Simulation summary

amorphous SiO2 surface with an OH density of 4.1 nm⁻², MoO2Cl2 adsorbed on a full inhibitor layer of pivalic acid (bound by tBuCOOH + OH* → C5H9O2* + H2O; 2.8 per nm²), less one molecule per cell,, simulation cell cross-section 1.45 nm²
functional: transition-state theory on r²SCAN+rVV10
remark: not checked against measurements; one patch of a glass that a learned potential made; the slab has a lower form; with estimated vibrations
log10 of the rate constant of molecular desorption in s⁻¹ (250 °C): 11.8